DFT results

Q: What does r2SCAN+rVV10 give for HfCl4 adsorbed on a full inhibitor layer of butyltrihydroxysilane (bound by Si(nBu)(OH)3 + OH* → SiC4H11O3* + H2O; 4.2 per nm²), less one molecule per cell, on amorphous HfO2 with 6.7 OH per nm² (1.19 nm² cell) (remark: one patch of a glass that a learned potential made; the reference layer relaxed to a lower form)?
A: The shortest chlorine–hydrogen distance, from the molecule to an inhibitor is 2.05 Å, the shortest hafnium–oxygen distance, from the molecule to an inhibitor is 2.30 Å, the z-position of the precursor Hf relative to the top heavy atom of the undisturbed layer is -1.5 Å and the Bader net charge of the adsorbate is -0.04 e.

Task: estimate the transition-state theory on rev-vdW-DF2//r2SCAN+rVV10 result for the reaction Ru(tmm)(CO)3 → Ru(tmm)(CO)2* + CO* (Ru(tmm)(CO)3 = tricarbonyl(trimethylenemethane)ruthenium) at a full inhibitor layer of octylphosphonic acid (bound by OctPO3H2 → PC8H18O3* + ½ H2; 5.0 per nm²) on clean (100)-oriented TiN surface (1.78 nm² periodic slab, gas held at 10 Pa) (remark: not checked against measurements; from a constrained structure, not a true saddle; the final products' energy is unknown; with estimated vibrations).
Answer: common logarithm of the net per-site reaction rate in s⁻¹ at 150 °C, competition from other reactions ignored -66.7, common logarithm of the net per-site reaction rate in s⁻¹ at 250 °C, competition from other reactions ignored -54.4 and common logarithm of the net per-site reaction rate in s⁻¹ at 350 °C, competition from other reactions ignored -46.0

Task: estimate the transition-state theory on r2SCAN+rVV10 result for H2O adsorbed on a full inhibitor layer of butyl(dimethylamino)dimethylsilane (bound by SiMe2(nBu)(NMe2) + H* → SiC6H15* + C2H7N; 2.1 per nm²) on a-SiO2 with an OH site density of 4.1 sites/nm² (1.45 nm² surface unit cell) (remark: this method missed its lab check on layers' densities and losses; one patch of a glass that a learned potential made; the slab has a lower form).
Answer: activation energy for molecular desorption from the Arrhenius equation at 250 °C 0.45 eV, log10 of the desorption prefactor of the molecularly adsorbed species in s⁻¹ at 250 °C 16.8, lg(k_des/s⁻¹), molecular desorption, T = 150 °C 11.4 and lg(k_des/s⁻¹), molecular desorption, T = 250 °C 12.5

Task: estimate the RPBE//r2SCAN+rVV10 result for the reaction Mo(PhEt)2 → Mo(PhEt)* + PhEt* (Mo(PhEt)2 = bis(ethylbenzene)molybdenum) on clean Cu(111) (1.48 nm² surface unit cell) (remark: not checked against measurements; a structure isn't fully relaxed).
Answer: reaction energy to the adsorbed products, relative to the separated reactants 1.03 eV

Task: estimate the transition-state theory on optB88-vdW//r2SCAN+rVV10 result for the reaction [C4H9Si]H* + Hf(NMe2)4 → [C4H9Si]Hf(NMe2)3* + HNMe2 (Hf(NMe2)4 = tetrakis(dimethylamido)hafnium) at a full inhibitor layer of butylsilane (bound by SiH3(nBu) → SiC4H10* + H2; 6.3 per nm²), less one molecule per cell, on clean Ru(0001) (1.57 nm² periodic slab, gas held at 10 Pa) (remark: not checked against measurements; from a constrained structure, not a true saddle; the final products' energy is unknown; the reference layer relaxed to a lower form; with estimated vibrations).
Answer: common logarithm of the net per-site reaction rate in s⁻¹ at 150 °C, competition from other reactions ignored -94.1, common logarithm of the net per-site reaction rate in s⁻¹ at 250 °C, competition from other reactions ignored -77.4 and common logarithm of the net per-site reaction rate in s⁻¹ at 350 °C, competition from other reactions ignored -66.0

Q: What does transition-state theory on r2SCAN+rVV10 give for the reaction Ru(EtCp)2 → C14H17Ru* + H* (by C-H scission, on the surface's metal atoms; Ru(EtCp)2 = bis(ethylcyclopentadienyl)ruthenium) at a full inhibitor layer of (dimethylamino)trimethylsilane (bound by SiMe3(NMe2) → SiC3H9* + C2H6N*; 1.2 per nm²) on O-precovered W(110) (θ = 0.5 ML, threefold hollows, 2×1 structure) (1.70 nm² periodic slab, gas held at 10 Pa) (remark: not checked against measurements; assumes that the H is carried off; with estimated vibrations)?
A: The common logarithm of the net per-site reaction rate in s⁻¹ at 150 °C, competition from other reactions ignored is -4.5, the common logarithm of the net per-site reaction rate in s⁻¹ at 250 °C, competition from other reactions ignored is -3.8 and the common logarithm of the net per-site reaction rate in s⁻¹ at 350 °C, competition from other reactions ignored is -3.3.